First-principles data

HISS gives silver on the hafnium site in m-hafnium(IV) oxide (total spin moment of 1 μB in the 0 charge state and 0 μB in the -1 charge state) (remark: one charge is never the lowest (negative U)) a mass-weighted displacement ΔQ between the charge states (0/-1) of 3.60 amu^½ Å and a largest displacement of an atom between the charge states (0/-1) of 0.18 Å.
DFT (r2SCAN) gives interstitial As in diamond cubic Si (space group Fd-3m) (net spin 1 μB at charge 0 and 0 μB at charge -1) a mass-weighted displacement ΔQ between the charge states (0/-1) of 5.61 amu^½ Å and a largest displacement of an atom between the charge states (0/-1) of 0.61 Å.
DFT (r2SCAN) gives Si on N's site next to a vacancy of N in β-Si3N4 (space group P63/m) (on the N site with 3 Si neighbours at a mean 1.73 Å and the N site with 3 Si neighbours at a mean 1.74 Å, net spin 1 μB at charge +1 and 0 μB at charge 0, in a metastable form at charge 0) a mass-weighted displacement ΔQ between the charge states (+1/0) of 1.53 amu^½ Å and a largest displacement of an atom between the charge states (+1/0) of 0.20 Å.
hybrid DFT (HSE06) predicts that the sulfur–vacancy complex (S(O)–v(O)) in quartz (silicon(IV) oxide) (space group P3221) (total magnetic moment 1 μB for q = +1 and 0 μB for q = 0, metastable configuration at q = 0) (remark: one charge is never the lowest (negative U)) has a mass-weighted displacement ΔQ between the charge states (+1/0) of 2.66 amu^½ Å and a largest displacement of an atom between the charge states (+1/0) of 0.38 Å.
HISS gives phosphorus on the oxygen site in α-aluminum(III) oxide (space group R-3c) (total magnetic moment 0 μB for q = +3 and 1 μB for q = +2, metastable configuration at q = +3) (remark: it has rearranged away from the named sites; one charge is never the lowest (negative U)) a mass-weighted displacement ΔQ between the charge states (+3/+2) of 3.60 amu^½ Å and a largest displacement of an atom between the charge states (+3/+2) of 0.48 Å.
HISS gives cobalt on the silicon site in 4H-carborundum (space group P63mc) (h configuration on the Si sublattice, M(q = -1) = 4 μ_B, M(q = -2) = 3 μ_B) (remark: the spin is unsure) a mass-weighted displacement ΔQ between the charge states (-1/-2) of 0.51 amu^½ Å and a largest displacement of an atom between the charge states (-1/-2) of 0.05 Å.
HISS gives vanadium at an interstitial site in germanium (total spin moment of 3 μB in the +2 charge state and 4 μB in the +1 charge state) a mass-weighted displacement ΔQ between the charge states (+2/+1) of 0.76 amu^½ Å and a largest displacement of an atom between the charge states (+2/+1) of 0.02 Å.
hybrid DFT (HSE06) gives tungsten at an interstitial site in gallium mononitride (total spin moment of 1 μB in the +1 charge state and 0 μB in the 0 charge state) (remark: the same atoms are lower as another defect) a mass-weighted displacement ΔQ between the charge states (+1/0) of 2.34 amu^½ Å and a largest displacement of an atom between the charge states (+1/0) of 0.10 Å.
hybrid DFT (HSE06) predicts that copper on the gallium site in β-gallium sesquioxide (Ga site, CN = 6 (O), d_avg = 2.00 Å, M = 2 μB (q = 0), 1 μB (q = -1)) has a mass-weighted displacement ΔQ between the charge states (0/-1) of 1.78 amu^½ Å and a largest displacement of an atom between the charge states (0/-1) of 0.18 Å.